First-principles data

Formula & Space group & Case & Theory & Remark & Result \\
\hline
YAG (Y3Al5O12) & Ia-3d & Se on O's site & r2SCAN with HSE06 band edges & an unsure finite-size correction; the carriers may be the host's own; a charge may not be stable; the host's gap may be too narrow & (6+/4+) CTL above the VBM 0.45 eV; (6+/4+) CTL below the CBM 5.80 eV \\
β-Ga$_2$O$_3$ & C2/m & S substitutional on O paired with an O vacancy, O sites with 3 Ga ligands, mean bond length 1.91 Å, and 4 Ga ligands, mean bond length 2.01 Å, net spin moment 0 μB when the charge is +2 and 1 μB when it is +1, metastable geometry at charge +1 & DD-r2SCAN & one charge is never the lowest (negative U) & (2+/+) CTL above the VBM 4.83 eV; (2+/+) CTL below the CBM 0.71 eV \\
ordered In$_{0.25}$Al$_{0.75}$As & P$\bar{4}$3m & Cd substitutional on Al, ordered phase of the alloy & HSE06 & a less sure level; not checked against measurements & (0/-) CTL above the VBM 0.31 eV; (0/-) CTL below the CBM 1.84 eV \\
HfO2 & Pca21 & Sr on Hf's site next to a vacancy of O, in its lowest form at each charge & HSE06 & not checked against measurements & (0/-) CTL above the VBM 4.29 eV; pressure coefficient of the energy separation from the VBM up to the (0/-1) level 1 meV/GPa; rate of change with pressure of E$_C$ − E$_T$ for the (0/-1) level 7 meV/GPa \\
fluorite CeO$_2$ & - & Pb substitutional on Ce & r2SCAN with HSE06 band edges & spin-orbit coupling matters here, and is left out; r2SCAN misplaces the host's 4f levels; the host's gap may be too narrow & (0/2-) CTL above the VBM 2.09 eV; (0/2-) CTL below the CBM 1.54 eV \\
ordered Mg$_{0.75}$Cd$_{0.25}$Te & P$\bar{4}$3m & C substitutional on Mg, ordered phase of the alloy & HSE06 & spin-orbit coupling matters here, and is left out; the host's gap may be too narrow & (2+/+) CTL above the VBM 0.70 eV; (2+/+) CTL below the CBM 2.05 eV; (+/0) CTL above the VBM 1.08 eV; (+/0) CTL below the CBM 1.67 eV; (0/-) CTL above the VBM 2.09 eV; (0/-) CTL below the CBM 0.66 eV \\
diamond cubic Si & Fd$\bar{3}$m & B at a substitutional site paired with S at a substitutional site, lowest-energy configuration for each charge state & DD-r2SCAN & - & (+/0) CTL above the VBM 0.74 eV; pressure coefficient of the energy separation from the VBM up to the (+1/0) level -7 meV/GPa; rate of change with pressure of E$_C$ − E$_T$ for the (+1/0) level -10 meV/GPa \\
rutile MgF2 & P42/mnm & Ba on Mg's site & r2SCAN with HSE06 band edges + a polaron self-interaction correction & the host's gap may be too narrow & (+/0) CTL above the VBM 1.91 eV; (+/0) CTL below the CBM 7.55 eV \\
BN & F-43m & interstitial Pd & HSE06 & a lower state may be missing; less sure for a partly filled d or f shell; the host's gap may be too narrow; this method missed its lab check & (3+/2+) CTL above the VBM 0.50 eV; (3+/2+) CTL below the CBM 5.29 eV \\
an adatom of Co on free-standing monolayer 1T-HfS2 & - & - & r2SCAN+rVV10 & such values missed their lab check & (2+/+) CTL above the VBM -0.38 eV; (2+/+) CTL below the CBM 2.00 eV; position of the +2/+1 defect transition level relative to E$_{vac}$ -7.09 eV \\
C & Fd-3m & Be on C's site next to a vacancy of C, net spin 2 μB at charge -2 and 1 μB at charge -3 & DD-r2SCAN & an unsure charge correction & (2-/3-) CTL above the VBM 5.09 eV; (2-/3-) CTL below the CBM 0.49 eV \\
trigonal FOY & - & Sc substitutional on Y & DD-RSH-CAM & less sure for a partly filled d or f shell; the carriers may be the host's own; a charge may not be stable; the host's gap may be too wide & (3+/2+) CTL above the VBM 1.64 eV; (3+/2+) CTL below the CBM 6.88 eV; (0/2-) CTL above the VBM 7.51 eV; (0/2-) CTL below the CBM 1.01 eV \\